First-principles data

Crystal	Symmetry	Case	Theory	Remark	Result
ZrO2	P42/nmc	tetragonal structure, in shear on (010) along [100], other stresses relaxed	PBEsol	the same calculation in r2SCAN missed its lab check; in r2SCAN an instability sets in before the peak	ideal shear strength τ_max (first peak of true stress vs. strain) 24.1 GPa
wurtzite GaN alloyed with B at 2.08% of the cation sites	-	zero external stress, single Ga47BN48 SQS cell, concerted ferroelectric switching via layered hexagonal geometry	HSE06 on r2SCAN+rVV10 geometries	-	computed Eg (at the transition state) 2.84 eV
amorphous WO3 with 4.1 OH per nm² (a model of tungsten's native oxide)	-	reaction [C2H3O2]* + HfCl4 → Cl* + [C2H3O2]HfCl3 at a full inhibitor layer of acetic acid (bound by AcOH + OH* → C2H3O2* + H2O; 3.4 per nm²), less one molecule per cell,, 1.46 nm² cell	optB88-vdW//r2SCAN+rVV10	not checked against measurements; in the adsorbed product the ligand only bridges to the surface; one patch of a glass that a learned potential made	ΔEr for forming the adsorbed products from the non-interacting reactants -0.36 eV
the reaction Ni(CH2CCH2)* → Ni* + CH2CCH2* on Si-terminated NiSi2(111)	-	-	rev-vdW-DF2	this method puts whole depositions too far uphill	reaction energy for separately adsorbed reactants and products -0.34 eV
octafluorocyclobutane adsorbed on fluorinated monoclinic HfO2(-111), with 18.3 F per nm²	-	non-dissociative adsorption, θ = 0.76 nm⁻²	ωB97M-V//r2SCAN+rVV10	not checked against measurements; the surface is metastable, as it has a lower form	ΔE_ads (negative means binding) -0.50 eV
AlH(CH3)2 adsorbed on Al/Ni-terminated NiAl(110) precovered with 12.8 Al per nm²	-	0.94 nm² cell	rev-vdW-DF2	this method missed its lab check on clean surfaces	binding energy to the surface (negative if bound) -1.38 eV; ΔE_ads relative to the clean surface (positive = weaker adsorption) 0.40 eV
reaction AlH(Me-amd)* → AlH* + Me-amd* on Al-terminated θ-CuAl2(001)	-	Me-amd: N,N'-dimethylacetamidinate	harmonic transition-state theory on r2SCAN+rVV10//rev-vdW-DF2	the same calculation in rev-vdW-DF2 missed its lab check on barriers	log10 of the forward rate constant in s⁻¹ at 200 °C 8.5; log10 of the forward rate constant in s⁻¹ at 300 °C 9.5; log10 of the forward rate constant in s⁻¹ at 400 °C 10.3; log10(k_rev/s⁻¹) at 300 °C, per site at unit coverages 8.1
AsGaIn≡As• centre near the interface of Al2O3 on As-terminated In0.5Ga0.5As(001)	-	1.3 Å into the In0.5Ga0.5As from interface 1, the upper As-terminated (001) face of In0.5Ga0.5As against Al2O3, total charge 0, reaction: As-H + H′2 → As-H′ + HH′	RPBE	one path at one site in one model; not checked against measurements	reactant-state energy measured from the neutral passivated site and a gas-phase H2 molecule at infinite separation 0.43 eV; TS energy vs. isolated neutral passivated site + H2(g) 2.47 eV; final-state energy relative to the isolated neutral passivated site and gas-phase H2 0.90 eV